Calculated properties

Compound & Space group & Theory & Result \\
\hline
VFe$_{3}$Se$_{4}$ & P$\bar{4}$, tetragonal & r2SCAN & formation energy -0.51 eV atom⁻¹ \\
ScAuSb2 & P4/nmm & r2SCAN & average volume per atom 22.5 A^3/atom \\
LaAg2Sn2 & C2/m & r2SCAN & 5s orbital population per Sn atom (occupied states) 1.5; centre of gravity of the occupied Sn 5s states with respect to the Fermi energy -7.50 eV; 5p orbital population per Sn atom (occupied states) 3.0; centre of gravity of the occupied Sn 5p states with respect to the Fermi energy -2.60 eV \\
Sr$_{6}$PN$_{2}$Cl$_{3}$ & C2/m, monoclinic & r²SCAN+rVV10 & electron effective mass for density of states calculations 1.4 m_e; effective density of states at the conduction band edge at 300 K 4e+19 cm⁻³; energy separation between the two lowest conduction bands 0.40 eV; hole eff. mass 8.5 m_e; density-of-states mass m$_{d}$* for holes 10 m_e; valence band effective density of states N$_{v}$ at 300 K 8.5e+20 cm⁻³ \\